## intermetallic Sc3TiCo4 (space group Im-3m)
r²SCAN, harmonic results
frequency of the lowest-lying optic mode at the Brillouin-zone centre (r²SCAN, imaginary taken as negative): 119 cm⁻¹
ω_max(Γ) (r2SCAN, no LO-TO splitting): 296 cm⁻¹
ω_min at cell-doubling q-points (r2SCAN, negative if imaginary): 107 cm⁻¹
r2SCAN most negative phonon frequency (0 if no imaginary modes): 0 cm⁻¹
highest phonon frequency calculated with r2SCAN: 315 cm⁻¹
r²SCAN mean phonon frequency: 197 cm⁻¹

## intermetallic Ta3MoTc3 (space group Cmmm)
r²SCAN, harmonic results
frequency of the lowest-lying optic mode at the Brillouin-zone centre (r²SCAN, imaginary taken as negative): 57 cm⁻¹
ω_max(Γ) (r2SCAN, no LO-TO splitting): 254 cm⁻¹
ω_min at cell-doubling q-points (r2SCAN, negative if imaginary): 29 cm⁻¹
r2SCAN most negative phonon frequency (0 if no imaginary modes): 0 cm⁻¹
highest phonon frequency calculated with r2SCAN: 265 cm⁻¹
r²SCAN mean phonon frequency: 184 cm⁻¹